Simulation summary

HSE06 on r2SCAN geometries predicts that a Zn atom (neighbours O at 1.87, 1.89 and 1.94 Å; nearest metal Ga at 2.65 Å; 2.23 Å from the defect) at an O vacancy (charge +2; the missing O was bonded to 1 In and 2 Zn; nearest metals Zn at 1.9 Å, Zn at 2.2 Å, Zn at 2.6 Å, In at 3.0 Å and In at 3.4 Å) in amorphous mixed oxide of indium, gallium and zinc in the atomic proportions 1:1:4 (remark: such values missed their lab check; a learned potential made the glass) has a ⁶⁷Zn quadrupole coupling C_Q (eQV_zz/h) of 48.3 MHz and an EFG asymmetry parameter η of 0.62.
r2SCAN on HSE06 geometries predicts that Mn on Ge's site in rutile GeO2 (P42/mnm) (charge 0, spin 3/2, about D2h symmetry, nucleus: Ge with 6 O at 1.87 to 1.91 Å, 2.87 Å from the atom with the most spin, mean of 2 alike) (remark: the isotropic part lacks core polarization) has an isotropic hyperfine coupling A_iso of the ⁷³Ge nucleus of -6.28 MHz and a b(⁷³Ge) (hyperfine tensor with A∥ = a + 2b) of -0.25 MHz.
PBEsol ΔSCF on r2SCAN+rVV10 geometries predicts that an F atom (bonded to N; one of 3 alike) of intact adsorbed NF3 on adsorbate-free Co(0001) (adsorption density 1.19 nm⁻²) (remark: its lab check passed, but had no case like this; at best metastable, as a reacted form is lower) has a BE(F 1s) relative to the Fermi edge with single-line experimental calibration of 685.84 eV.
r2SCAN+rVV10 gives a W atom (in a molecule with no bond to the surface; bonded to 6 C) of intact adsorbed W(CO)6 on amorphous Al₂O₃ surface at a coverage of 7.2 OH per nm² (adsorption density 0.90 nm⁻²) (remark: one small patch, and a learned potential made the glass; the surface is metastable, as it has a lower form; a bond of the surface opens) a shortest W-C bond distance of 2.03 Å, a d_max(W–C) of 2.06 Å and a z coordinate relative to the highest non-hydrogen atom of the slab without adsorbate of 2.0 Å.
r2SCAN gives an extra Co atom in amorphous SiOₓ with x = 1.5 (mean over cells' lowest sites) (remark: not checked against measurements; the glass is a bond-switching model; inside a band) a transition level ε(+2/+1) measured from the VBM of -0.70 eV.
r2SCAN+rVV10 predicts that an F atom (bonded to Si of the surface; F-surface Si 1.65 Å) of reacted SF6 (split into F4S (with no bond to the surface) and 2 × F (on Si)) on Si₀.₅Ge₀.₅(100) slab with one Si-bound OH and one Ge-bound H per dimer, alternating between the two sides of the row (adsorption density 0.82 nm⁻²) (remark: one random arrangement of the alloy; other products may be lower) has a z coordinate relative to the highest non-hydrogen atom of the slab without adsorbate of -1.9 Å.
a mean-field microkinetic model on r2SCAN+rVV10//rev-vdW-DF2 (worse than guessing on published processes) predicts that Ru thermal ALD on Ru(0001) with Ru(chd)(CO)₃ as the precursor and CH₃CH₂OH as the co-reactant (doses: 10 Pa for 2 s then 100 Pa for 10 s, with 5 s purges, chd: 1,3-cyclohexadiene) (remark: this model missed its lab check; the model has no sink for the precursor's carbon, so any that stays limits growth; unlimited, CVD-like growth from an endless supply of gas, with solid C favoured) has a net Ru deposition per ALD cycle at 200 °C of 1.0 atoms/nm².
PBEsol predicts that polar orthorhombic Hf₀.₅Zr₀.₅O₂ (space group Pca2_1) with 6.25% of the cations replaced by Y and 6.25% by Ta (epitaxial constraint: polar phase (001), biaxial strain -2%, orientation of lowest energy for this phase, 1 SQS, Hf₁₄Zr₁₄Y₂Ta₂O₆₄) (remark: not checked against measurements) has a shortest lattice parameter of the pseudocubic cell of 4.943 Å, an intermediate edge length of the pseudocubic cell of 5.142 Å and a longest pseudocubic lattice parameter of 5.266 Å.